crystal; case; functional; remark; initial-state Bader charge of Hf (no core hole) [e]; net Bader charge of the core-ionized hafnium atom, core-hole charge included [e]
fluorinated monoclinic HfO2(-111) with a surface F density of 18.3 × 10¹⁴ cm⁻²; "surface Hf atom (bonded to 3 O and 4 F, and to O of the adsorbate; 2.1 Å below the adsorbate-free surface's top heavy atom) beside intact adsorbed EtOH, θ = 0.76 nm⁻²"; r2SCAN on r2SCAN+rVV10 geometries; "the surface is metastable, as it has a lower form; a bond of the surface opens"; 2.73; 2.91